We ran ωB97M-V//ωB97X-D3(BJ) on the post-reaction complex for the gas-phase ligand metathesis Rh(CH2CHCH2)(CO)2 + SiH2Cl2 → RhCl(CO)2 + SiH2ClCH2CHCH2 (spin-zero state) (remark: not checked against measurements) and found that its enthalpy at 298 K relative to the separated reactants is -7.9 kJ/mol. We ran ωB97M-V//ωB97X-D3(BJ) on the reactant complex of the gas-phase ligand exchange Pt(acac)2 + AlH3 → PtH(acac) + AlH2(acac) (singlet; acac: acetylacetonate) (remark: not checked against measurements) and found that its enthalpy at 298 K relative to the separated reactants is -80.9 kJ/mol. When an intermediate of the gas-phase silylation Rh(acac)(cod) + SiH4 → Rh(SiH3)(cod) + Hacac (singlet, whose only reacting bonds are the old Rh-O and the new Rh-Si; Hacac: acetylacetone (enol), acac: acetylacetonate, cod: 1,5-cyclooctadiene) is calculated with ωB97M-V//ωB97X-D3(BJ) (remark: not checked against measurements), the enthalpy at 298 K relative to the separated reactants is 14.1 kJ/mol. When the post-reaction complex for the gas-phase ligand metathesis Pt(CH2CHCH2)2 + SiH2Cl2 → Pt(CH2CHCH2)Cl + SiH2ClCH2CHCH2 (spin-zero state) is calculated with PW6B95-D3(BJ)//ωB97X-D3(BJ) (remark: not checked against measurements), the enthalpy at 298 K relative to the separated reactants is -36.4 kJ/mol. When the product complex of the gas-phase protolysis Ir(EtCp)(chd) + N2H4 → Ir(NH2NH)(chd) + EtCpH (singlet; EtCpH: 1-ethylcyclopentadiene, chd: 1,3-cyclohexadiene) is calculated with ωB97M-V//ωB97X-D3(BJ) (remark: not checked against measurements), the enthalpy at 298 K relative to the separated reactants is 89.9 kJ/mol. We ran PW6B95-D3(BJ)//ωB97X-D3(BJ) on the reactant-side complex (HfI4 + Si(OH)(OSiH3)3 → Hf(OH)I3 + SiI(OSiH3)3, gas phase) (singlet; second reactant: a molecular model of a lone silanol; surface modeled: silica) (remark: not checked against measurements) and found that its enthalpy at 298 K relative to the separated reactants is -97.0 kJ/mol. When the reactant-side complex (gas-phase protolysis, HfI4 + N2H4 → Hf(NH2NH)I3 + HI) (spin-zero state) is calculated with PBE0-D3(BJ)//ωB97X-D3(BJ) (remark: not checked against measurements), the enthalpy at 298 K relative to the separated reactants is -112.1 kJ/mol. We ran ωB97M-V//ωB97X-D3(BJ) on the product complex of the gas-phase ligand exchange TaCl5 + Al(C2H5)3 → Ta(C2H5)Cl4 + Al(C2H5)2Cl (singlet) (remark: not checked against measurements) and found that its enthalpy at 298 K relative to the separated reactants is -132.4 kJ/mol. We ran ωB97M-V//ωB97X-D3(BJ) on an intermediate minimum on the potential energy surface for the gas-phase oxidative addition W(CO)5 + CH4 → WH(CH3)(CO)5 (off-path singlet with both the original and the newly formed bonds) (remark: not checked against measurements) and found that its enthalpy at 298 K relative to the separated reactants is -40.1 kJ/mol. We ran r2SCAN-D4//ωB97X-D3(BJ) on the reactant complex of the gas-phase ligand exchange ScCl3 + Si2H6 → ScHCl2 + SiH3SiH2Cl (singlet) (remark: not checked against measurements) and found that its enthalpy at 298 K relative to the separated reactants is -45.6 kJ/mol. We ran r2SCAN-D4//ωB97X-D3(BJ) on a ligand-transfer intermediate in the gas-phase reaction NbBr5 + AlH3 → NbHBr4 + AlH2Br (singlet, both breaking and forming bonds present) (remark: not checked against measurements) and found that its enthalpy at 298 K relative to the separated reactants is -128.8 kJ/mol. We ran r2SCAN-D4//ωB97X-D3(BJ) on the reactant complex of the gas-phase ligand exchange Si(CH3)3(N(CH3)2) + BH3 → SiH(CH3)3 + BH2N(CH3)2 (spin-zero state) (remark: not checked against measurements) and found that its enthalpy at 298 K relative to the separated reactants is -144.9 kJ/mol. When an intermediate of the gas-phase ligand exchange AlCl3 + Al(N(CH3)2)3 → Al(N(CH3)2)Cl2 + Al(N(CH3)2)2Cl (singlet, both breaking and forming bonds present) is calculated with ωB97M-V//ωB97X-D3(BJ) (remark: not checked against measurements), the enthalpy at 298 K relative to the separated reactants is -208.7 kJ/mol. When the RuCl2(CO)3···SiH2 reactant complex on the gas-phase insertion pathway to Ru(SiH2Cl)Cl(CO)3 (spin-zero state) is calculated with PBE0-D3(BJ)//ωB97X-D3(BJ) (remark: not checked against measurements), the enthalpy at 298 K relative to the separated reactants is -230.4 kJ/mol. When the reactant complex of the gas-phase abstraction Ru(C2H5)Cp(CO)2 + H → Ru(C2H4)Cp(CO)2 + H2 (doublet) is calculated with PBE0-D3(BJ)//ωB97X-D3(BJ) (remark: not checked against measurements), the enthalpy at 298 K relative to the separated reactants is -1.2 kJ/mol. When the product complex of the gas-phase ligand exchange MoCl4 + Al(N(CH3)2)3 → Mo(N(CH3)2)Cl3 + Al(N(CH3)2)2Cl (triplet) is calculated with r2SCAN-D4//ωB97X-D3(BJ) (remark: not checked against measurements), the enthalpy at 298 K relative to the separated reactants is -212.3 kJ/mol.